DFT results

## B on Si's site with added H near the interface of pseudomorphic Si0.75Ge0.25 on Si(001), located in Si₀.₇₅Ge₀.₂₅, interface 1 at a distance of 0.7 Å
HSE06 hybrid DFT results
remark: one site in one model; shallow levels aren't counted
stable charge state across the Si₀.₇₅Ge₀.₂₅ band gap: 0.00 e